When a sheet of Bi2SbAsSe3Te3 (+2% biaxial strain in its plane) is calculated with DFT (PBE) (remark: doubtful), the ionization potential is 5.6 eV. When a sheet of PbI₂ (lead diiodide) (ε_biax = +2% in plane) is calculated with PBE0@PBE, the ionization potential is 7.3 eV.